DFT results

Within the study of a defect (r2SCAN, against HSE06's band edges), interstitial F in AlTaO4 in I41md is found to have a defect's formation energy in mid-gap, under the growth that favours it of 3.13 eV and a mid-gap cost of interstitial F from its element of 0.18 eV.
Within the study of a defect (r2SCAN+rVV10, against HSE06's band edges), the hydrogen interstitial in rhombohedral TlYTeSe in R3m is found to have a defect's formation energy in mid-gap, under the growth that favours it of 1.06 eV.
The hydrogen interstitial in trigonal CaPbMgTe3 in P3m1 was studied in the study of a defect (r2SCAN, against HSE06's band edges), where its defect's formation energy in mid-gap, under the growth that favours it equals 1.82 eV.
Within the study of a defect (r2SCAN, against HSE06's band edges), the gold interstitial in triclinic Zn4Ga3Al5O16 in P1 is found to have a defect's formation energy in mid-gap, under the growth that favours it of 5.38 eV and a mid-gap cost of interstitial Au from its element of 5.38 eV.
Within the study of a defect (r2SCAN+rVV10, against HSE06's band edges, with one trapped carrier's self-interaction removed), cadmium-site sodium in orthorhombic ordered CdTe0.25Se0.75 in Pmm2 is found to have a defect's formation energy in mid-gap, under the growth that favours it of 0.82 eV.
Interstitial Cu in Lu2SiO5 in P21/c was studied in the study of a defect (r2SCAN, against HSE06's band edges), where its defect's formation energy in mid-gap, under the growth that favours it equals 2.81 eV and its mid-gap cost of interstitial Cu from its element equals 2.81 eV.
Within the study of a defect (r2SCAN, against HSE06's band edges), the oxygen vacancy in rhombohedral La2GaAlO6 in R-3 is found to have a defect's formation energy in mid-gap, under the growth that favours it of 1.26 eV.
Indium-site cadmium in monoclinic InGa2Te3 in C2/m was studied in the study of a defect (r2SCAN+rVV10, against HSE06's band edges), where its defect's formation energy in mid-gap, under the growth that favours it equals 0.41 eV.
Aluminum-site beryllium in CuAu-ordered Ga0.5Al0.5As in P-4m2 was studied in the study of a defect (r2SCAN, against HSE06's band edges), where its defect's formation energy in mid-gap, under the growth that favours it equals -0.13 eV.
Within the study of a defect (r2SCAN+rVV10, against HSE06's band edges), the hydrogen interstitial in trigonal ordered BeTe0.25Se0.75 in P3m1 is found to have a defect's formation energy in mid-gap, under the growth that favours it of 1.14 eV.
Within the study of a defect (r2SCAN, against HSE06's band edges), the hydrogen interstitial in tetragonal LaOSe in I4/mmm is found to have a defect's formation energy in mid-gap, under the growth that favours it of 1.29 eV.
Within the study of a defect (r2SCAN, against HSE06's band edges), the hydrogen interstitial in orthorhombic LaIrO3 in Pnma is found to have a defect's formation energy in mid-gap, under the growth that favours it of 2.33 eV.
Li on Mg's site in CsLaMgTe3 in Cmcm was studied in the study of a defect (r2SCAN, against HSE06's band edges, with one trapped carrier's self-interaction removed), where its defect's formation energy in mid-gap, under the growth that favours it equals 0.08 eV.
Within the study of a defect (r2SCAN+rVV10, against HSE06's band edges), indium-site silicon in tetragonal CdIn2GeN4 in I-42m is found to have a defect's formation energy in mid-gap, under the growth that favours it of -0.54 eV.
Antimony-site tin in trigonal LuSbBr3 in P-3 was studied in the study of a defect (r2SCAN+rVV10, against HSE06's band edges), where its defect's formation energy in mid-gap, under the growth that favours it equals 0.58 eV.
Within the study of a defect (r2SCAN, against HSE06's band edges), the hydrogen interstitial in trigonal NaCuMgTe2 in P3m1 is found to have a defect's formation energy in mid-gap, under the growth that favours it of 1.11 eV.